First-principles data

Q: What does r2SCAN+rVV10 give for KCuSe3 in C2/c?
A: The mean interband ε2 from 800 to 2500 nm is 16.

Task: estimate the r2SCAN result for FrAuTl₂ in Cmcm, no. 63.
Answer: mean interband ε2 from 800 to 2500 nm 15